First-principles data

Formula; System; Method; Remark; Result
amorphous Al2O3 surface bearing 7.2 OH groups per nm²; inhibitor layer of butylphosphonic acid (bound by BuPO3H2 + OH* → PC4H10O3* + H2O), 1.11 nm² supercell; HSE06-D3(BJ)//r2SCAN+rVV10; "r2SCAN+rVV10 missed its lab check on layers' densities and losses; one patch of a glass that a learned potential made; the slab has a lower form"; "stepwise reaction energy per added molecule for a coverage increase from 0 to 0.9 molecules/nm² -1.79 eV; stepwise reaction energy per added molecule for a coverage increase from 0.9 to 1.8 molecules/nm² -1.68 eV; stepwise reaction energy per added molecule for a coverage increase from 1.8 to 2.7 molecules/nm² -1.60 eV; stepwise reaction energy per added molecule for a coverage increase from 2.7 to 3.6 molecules/nm² -0.70 eV; stepwise reaction energy per added molecule for a coverage increase from 3.6 to 4.5 molecules/nm² -0.97 eV; stepwise reaction energy per added molecule for a coverage increase from 4.5 to 5.4 molecules/nm² -1.06 eV"
amorphous HfO2 with 6.7 OH per nm²; inhibitor layer of trimethoxy(phenyl)silane (bound by SiPh(OMe)3 + H* → SiC8H11O2* + CH4O), 1.19 nm² cell; ωB97M-V//r2SCAN+rVV10; "r2SCAN+rVV10 missed its lab check on layers' densities and losses; one patch of a glass that a learned potential made; sensitive to the site"; "stepwise reaction energy per added molecule for a coverage increase from 0 to 0.8 molecules/nm² -1.36 eV; stepwise reaction energy per added molecule for a coverage increase from 0.8 to 1.7 molecules/nm² -1.13 eV; stepwise reaction energy per added molecule for a coverage increase from 1.7 to 2.5 molecules/nm² -0.71 eV; stepwise reaction energy per added molecule for a coverage increase from 2.5 to 3.3 molecules/nm² 0.45 eV"